Computed values

formula	space group	system	functional	remark	result
Cu2CdSnTe3S	No. 8	Sn vacancy defect (Vac_Sn), in the growth limit that most favours this defect	r²SCAN+rVV10 with HSE06 band edges	-	formation energy at the VBM for charge state +2 1.77 eV; formation energy at the VBM for charge state -3 3.99 eV
BAs	-	Pt migration by the interstitial mechanism, zinc-blende, charge 0	HSE06	r2SCAN's value in the smaller cell, where this and the later corrections are taken, differs from the larger cell's by 0.21 eV; this method missed its lab check	3D migration barrier 1.12 eV
LaMnCuGe2(001) surface	No. 119	top layer Ge, then MnCu	r2SCAN	-	vacuum work function 4.8 eV
coldwellite (Pd3Ag2S)	-	(110) face, top layer Ag2S, then 2 Pd	r2SCAN	-	vacuum work function 4.5 eV
YCuOSe	P4/nmm	O on Se's site, in the growth that favours it most	r²SCAN with HSE06 band edges	further charges may be stable	energy of defect formation with the Fermi level at the gap centre 2.19 eV
CuScHfS4	Imma	Sc on Cu's site	r²SCAN with HSE06 band edges	further charges may be stable	charge-state transition level (2+/+) referenced to the VBM 0.87 eV; charge-state transition level (2+/+) under the CBM 0.03 eV; charge-state transition level (+/0) referenced to the VBM 0.89 eV; charge-state transition level (+/0) under the CBM 0.01 eV
Zr2SeS3	No. 12	substitutional F on the S site (F_S), Wyckoff position 4i (0.37, 0, 0.05), at the chemical potential limit that most favours the defect	r²SCAN+rVV10 with HSE06 band edges	-	formation energy at the VBM for charge state +1 -0.44 eV; formation energy at the VBM for charge state 0 0.89 eV
Zn3(AsO4)2	P21/c	O vacancy, site 4e at 0.28 0.64 0.47, in the growth that favours it most	r²SCAN with HSE06 band edges	further charges may be stable	formation energy at the VBM for charge state +2 -3.46 eV; formation energy at the VBM for charge state +1 -0.71 eV; formation energy at the VBM for charge state 0 0.93 eV